Simulation summary

* AlCl3 adsorbed on fluorinated anatase TiO2(101), with 5.2 terminal F and 5.2 bridging F per nm², coverage 0.86 per nm², intact: ωB97M-V//r2SCAN+rVV10 (remark: not checked against measurements; counts from the monomer, though the vapour can be largely dimers) adsorption energy, negative when adsorption is favourable -0.97 eV
* non-crystalline In–Ga–Zn oxide with [In]:[Ga]:[Zn] = 4:2:3, Zn atom (bonded to 4 O; 3.52 Å from the defect) at an O vacancy (charge +2; the missing O was bonded to 1 In, 1 Ga and 2 Zn; nearest metals Zn at 2.1 Å, In at 2.5 Å, Ga at 2.6 Å, Zn at 2.7 Å and Zn at 3.5 Å): r2SCAN meta-GGA (remark: not checked against measurements; a learned potential made the glass; includes a lasting rearrangement of the glass; without the cell's charged background, about 0.2 eV higher per unit of positive charge; with the core hole its sign may differ) initial-state ΔBE(Zn 1s) vs. the Zn mean in the defect-free film -0.20 eV, initial-state chemical shift of the Zn 1s XPS binding energy from the same atom's defect-free value 0.05 eV
* monoclinic (P21/c) Hf0.5Zr0.5O2 with Al on 6.25% of the cation sites and Ta on 6.25% of the cation sites, clamped to the polar phase's (001) plane at -2% biaxial strain, in its own lowest orientation, one quasi-random Hf14Zr14Al2Ta2O64 cell: r2SCAN+rVV10 mean Born effective charge on Al atoms 3.50 e, mean Born effective charge on Hf atoms 5.17 e, mean Born effective charge on Zr atoms 5.25 e, mean Born effective charge on Ta atoms 6.27 e, mean Born effective charge on O atoms -2.59 e
* non-crystalline In–Ga–Zn oxide with [In]:[Ga]:[Zn] = 1:1:2, O atom (neighbours Zn at 1.83 Å (which has 4 O), Zn at 1.91 Å (4 O), Zn at 1.92 Å (4 O)), defect-free, quenched sample 1: LAK ΔSCF on r2SCAN geometries (remark: not checked against measurements; a learned potential made the glass) O 1s core-level shift (CLS) from the mean O binding energy in the pristine film -0.73 eV
* a single Rh adatom on two layers of pseudomorphic Cu on Rh(111): transition-state theory on r2SCAN+rVV10 (remark: not checked against measurements; the program warned about an electronic state; the slab's magnetism may be an artefact; the added element's arrangement is assumed; the prefactor is assumed, and may be tenfold off) rate constant kex(25 °C) per path for exchange with a surface atom 3e+08 s⁻¹, rate constant kex(100 °C) per path for exchange with a surface atom 2.8e+09 s⁻¹, rate constant kex(250 °C) per path for exchange with a surface atom 3.8e+10 s⁻¹, rate constant kex(400 °C) per path for exchange with a surface atom 1.7e+11 s⁻¹
* MgF2 (110) surface, reaction Mg* + F* + SiCl4(g) → MgCl* + SiFCl3(g) at a top Mg atom (originally bonded to 5 F), 1.58 nm² cell: r2SCAN+rVV10 (remark: not checked against measurements; a state may be metastable) ligand uptake energy (negative = exothermic) 0.31 eV
* gas-phase reaction Ge(NMe2)4 + H2O → Ge(NMe2)3(OH) + HNMe2: PBE0-D3(BJ) absolute value of the TS imaginary frequency 427 cm-1, transition-state O-H bond length (bond being broken) 1.335 Å, transition-state Ge-N bond length (bond being broken) 2.013 Å, RTS(N-H) for bond formation 1.150 Å, RTS(Ge-O) for bond formation 2.296 Å
* otherwise adsorbate-free GaN(10-10) surface, reaction CH3* + H* → CH4(g) (recombinative desorption) at two bonded surface atoms (Sc-CH3 and N-H), 1.32 nm² cell: transition-state theory on r2SCAN+rVV10 (remark: this method missed its lab check on barriers) decadic logarithm of the kinetic constant for passing over the barrier, k in s⁻¹, at 700 °C 7.6, decadic logarithm of the kinetic constant for passing over the barrier, k in s⁻¹, at 900 °C 8.4, decadic logarithm of the kinetic constant for passing over the barrier, k in s⁻¹, at 1100 °C 9.0
* silanol-terminated alpha-cristobalite SiO2 (101) surface, 4.9 OH nm⁻², all single silanols, etch step (*O)3Si(OH) + SF4(g) → (*O)3SiF + SF3(OH)(g) (SF4 replacing OH), 1.63 nm² cell: r2SCAN+rVV10 (remark: this method missed its lab check on barriers) ΔE‡ relative to the adsorbed state 0.89 eV, transition-state energy relative to the separated reactants 0.39 eV, reverse barrier height referenced to the adsorbed products 0.90 eV, overall energy barrier, desorption included (largest energy rise from any state to any later state) 0.89 eV
* SiH3Cl precursor or reactant on an unpassivated cubic TaN (100) surface, distorted, coverage 0.65 per nm², intact: rev-vdW-DF2 (remark: the same calculation in r2SCAN+rVV10 missed its lab check; partly dissociated, with a bond stretched by over 18%; distant slab atoms move, so it may depend on the cell's size; the thin slab distorts; the surface is metastable, as it has a lower form; at best metastable, as a reacted form is lower in r2SCAN+rVV10) adsorption energy, negative when adsorption is favourable -1.32 eV
* F⁻ formation via the gas-phase ion-pair process TiF + e → F⁻ + Ti⁺ + e: CCSD(T)//ωB97X-D3(BJ) (remark: not checked against measurements) thermodynamic threshold (T = 0 K) 9.44 eV
* Al(Me-amd)(C2H5) adsorption on the Al/Ir-terminated (110) surface of IrAl, Me-amd: N,N'-dimethylacetamidinate: rev-vdW-DF2 q_Bader(ads) 0.57 e, ΔΦ (after minus before adsorption) at one adsorbate per 1.02 nm² -1.42 eV, highest harmonic vibrational frequency of the adsorbate 3073 cm-1
* non-crystalline In–Ga–Zn oxide with [In]:[Ga]:[Zn] = 1:3:6, Zn atom (neighbours O at 2.00, 2.02, 2.03, 2.10 and 2.29 Å; H at 1.79 Å; nearest metal Ga at 2.87 Å; 1.79 Å from the defect) at interstitial H (charge 0; as H on metal; nearest metals Zn at 1.8 Å, Ga at 2.8 Å, Zn at 2.9 Å, Zn at 3.0 Å and Zn at 3.2 Å): LAK on r2SCAN geometries (remark: a learned potential made the glass; the structure isn't a minimum in HSE06; the isotropic part lacks core polarization; this form is never the stable one in HSE06) ⁶⁷Zn isotropic hyperfine parameter A_iso -26.1 MHz, smallest-magnitude ⁶⁷Zn A-tensor principal component -2.4 MHz, ⁶⁷Zn hyperfine tensor eigenvalue of second-largest magnitude -33.9 MHz, largest-magnitude ⁶⁷Zn A-tensor principal component -42.0 MHz
* the reaction CHNH2* → CHNH* + H* on Si-terminated hexagonal MoSi2(10-11): r2SCAN+rVV10//rev-vdW-DF2 (remark: not checked against measurements) ΔE_rxn (species adsorbed separately) -0.66 eV
* the gas-phase oxidative addition Ir(acac)(CO)2 + H2 → IrH2(acac)(CO)2, acac: acetylacetonate: ωB97X-D3(BJ) interatomic distance across the former H–H bond in the product 2.15 Å, Mayer bond order of the broken H–H bond in the product 0.03, Ir-H distance (shorter new bond in the product) 1.58 Å, Ir-H Mayer bond order (shorter new bond in the product) 0.88, Ir-H distance (longer new bond in the product) 1.61 Å, Ir-H Mayer bond order (longer new bond in the product) 0.85
* a 5-layer stack of WSe2 in AbA CaC BcB CaC AbA stacking, sites lettered from the bottom, anions in capitals: optB86b-vdW (remark: not checked against measurements) in-plane lattice parameter a constrained to the monolayer value 3.297 Å, interlayer E_bind (per interface) 24.83 meV Å⁻², electrostatic potential step Δφ across the slab (vacuum above minus below) 0.0 mV, out-of-plane 2D polarization (positive upward) 0.000 pC/m
* PH3 adsorbed on Al/Co-terminated CoAl(110): rev-vdW-DF2 adsorption-induced change in zero-point energy 0.1 eV, q_Bader(ads) 0.05 e, ΔΦ (after minus before adsorption) at one adsorbate per 0.91 nm² -0.53 eV, highest harmonic vibrational frequency of the adsorbate 2295 cm-1
* Al [No. 225], Cu_Al-N_i pair, 108-site supercell, 3.38 Å apart, sharing 2 host neighbours, N beside 4 Al: r2SCAN meta-GGA d_min(N-Al) 1.85 Å
* regular Ga-O bond near the a-Al2O3/a-InGa3Zn2O8 interface, 0.9 Å into the amorphous InGa3Zn2O8 from interface 2, total charge 0, reaction: Ga-O + H2O → Ga-OH + H-O: HISS (remark: one path at one site in one model; the reactants have a lower arrangement; not checked against measurements) energy of the reaction-path starting point relative to the neutral site and H2O at infinite separation 0.92 eV
* AsGa [No. 216], Sn_As at the (111) intrinsic stacking fault, charge -1, relative to its site in the bulk on the polar fault's lower-energy side: r2SCAN (VASP) (remark: not checked against measurements; uncertain by about 0.005 eV from the potential step across the fault) site energy E_site in hexagonal (ABA) stacking at a distance of 0.4 Å from the central plane of the fault in the anion-face direction -0.015 eV, site energy ΔE in a hexagonal (h) stacking environment, 2.9 Å from the centre of the planar defect towards the cation-terminated face -0.013 eV, site energy E_site in cubic (ABC) stacking at a distance of 3.7 Å from the central plane of the fault in the anion-face direction 0.000 eV, site energy E_site in cubic (ABC) stacking at a distance of 10.2 Å from the central plane of the fault in the anion-face direction -0.001 eV
* single gas-phase pair of neutral Ne and W atoms, lowest electronic state found, relative to the separate atoms: scalar-relativistic ωB97M-V (remark: not checked against measurements) interaction energy at a separation of 0.6 Å 587.1 eV, interaction energy at a separation of 0.7 Å 330.8 eV
* Pt2Si3 [No. 194], r2SCAN structure: r2SCAN + Boltzmann transport with a constant mean free path (remark: not checked against measurements) orbital MR (B ⊥ I, Bλ = 100 T nm, three-axis average) 1.4 %, orbital MR (B ⊥ I, Bλ = 1000 T nm, three-axis average) 33 %, orbital Δρ∥/ρ0 averaged over three axes at Bℓ = 100 T·nm 0.42 %, orbital Δρ∥/ρ0 averaged over three axes at Bℓ = 1000 T·nm 8.4 %
* hydrogenated amorphous Si network (H12Si108) in which 10% of the atoms are H, one Ar atom, at one cell's bottleneck, in a ring of 12 Si atoms, centred 2.18 Å from the nearest atom of the undisturbed glass, closest contact Ar to Si 2.61 Å: r2SCAN on r2SCAN+rVV10 geometries (remark: not checked against measurements; a learned potential made the glass) activation energy for permeation, from the gas phase to the top of the easiest path through the glass 5.52 eV, ETS − E_min for diffusion (TS: highest point of the easiest path through the glass, min: lowest-energy site) 5.22 eV
* hydrogenated a-SiCN containing 39 atom % H (Si36N22C28H54 supercell), reaction Si-N + H2 → Si-H + H-N of one molecule with one Si-N bond, at one 1.79 Å bond picked for a low transition state, with the attacked Si bonded to 1 N and 3 C, and the leaving N to 3 Si at angles of 106° and 115° to the bond: PBE0-D3(BJ) on r2SCAN+rVV10 geometries (remark: the glass is a bond-switching model) calculated band gap Eg at Γ of the pristine host (no molecule present) 5.49 eV, calculated Γ–Γ gap of the periodic cell at the reactant-complex geometry 5.57 eV, calculated Γ-point band gap of the product supercell 5.42 eV
* glassy Ga2O3, interstitial H (charge 0; as H on metal; nearest metals Ga at 1.8 Å, Ga at 2.3 Å, Ga at 2.7 Å, Ga at 3.0 Å and Ga at 3.0 Å): r2SCAN meta-GGA (remark: not checked against measurements; a learned potential made the glass; this form is never the stable one in HSE06) overall ESR hyperfine broadening from In, Ga and H nuclei (standard deviation σ) 16.8 mT, overall ESR hyperfine broadening from In, Ga and H nuclei (standard deviation σ, single dominant nucleus excluded) 4.6 mT, spin PR (fraction of the ~180-atom supercell) 0.018
* Al(C2H5)F on the mixed aluminum/nickel-terminated NiAl (110) surface: RPBE//rev-vdW-DF2 (remark: the same calculation in rev-vdW-DF2 missed its lab check) formation energy relative to Al(s), CH4(g), HF(g) and H2(g) -0.52 eV
* MoO2(acac)2 adsorbed on Mo(110), acac: acetylacetonate: detailed balance with unit sticking on r2SCAN+rVV10//rev-vdW-DF2 (remark: the same calculation in rev-vdW-DF2 missed its lab check on binding energies; some starts fell apart, so it may be short-lived) log10 of the rate constant for desorption in s⁻¹ at 200 °C -49.8, log10 of the rate constant for desorption in s⁻¹ at 300 °C -37.4, log10 of the rate constant for desorption in s⁻¹ at 400 °C -28.7
* amorphous HfO2 with 6.7 OH per nm², reaction O-H* + Hf(OtBu)4 → O-Hf(OtBu)3* + tBuOH (Hf(OtBu)4 = tetrakis(tert-butoxo)hafnium) at a full inhibitor layer of aniline (bound by aniline + OH* → C6H6N* + H2O; 4.2 per nm²), 1.19 nm² cell: HSE06-D3(BJ)//r2SCAN+rVV10 (remark: not checked against measurements; a surface atom is drawn up, over an unknown barrier; an unconfirmed saddle; crowded by its periodic images; one patch of a glass that a learned potential made) ΔE‡ (from the adsorbed state) 2.66 eV
* attack of OH⁻, accompanied by N(CH3)4⁺, that cleaves the Si–O bond of Si(OH)F2-OSiH3 (a molecular model of SiO2) in water, 3 further explicit waters, etchant at 1 mol/L, its parts already together, associative path: LC-ωPBE-D3(BJ)/SMD//B3LYP-D4 (remark: this method missed its lab check) Gibbs free energy barrier at 25 °C (largest rise from the reactants or any preceding minimum) 60.7 kJ/mol, base-10 logarithm of the per-bond Eyring rate in s⁻¹ at 25 °C and a pre-associated etchant concentration of 1 mol L⁻¹ 2.2
* a 3-atom Cu cluster on 4H-SiC(0001), with one H on each top Si atom, lowest flat-lying form: r2SCAN+rVV10 smallest Cu-Cu separation within the cluster 2.27 Å, distance to the nearest surface H atom 1.51 Å, sum of the Bader charges of the cluster atoms -0.03 e, Σm_Hirshfeld over the cluster atoms (spin only) 0.5 μB, adhesion energy from a single-point free-cluster reference at the supported geometry (positive if bound) 1.42 eV
* bare Ru(0001), pentakis(dimethylamido)tantalum adsorbed, 1.01 nm² cell, gas at 10 Pa: transition-state theory on rev-vdW-DF2//r2SCAN+rVV10 (remark: this method missed its lab check on desorption) log₁₀ of the equilibrium fractional surface coverage of the undissociated molecule at 250 °C, reactions excluded -2.7
* GaN, rhodium at an interstitial site (Rh_i), net spin 0 μB at charge +3 and 1 μB at charge +2: r2SCAN meta-GGA (remark: such values missed their lab check) PL band width W(0 K) for electron capture by the +3 state 0.38 eV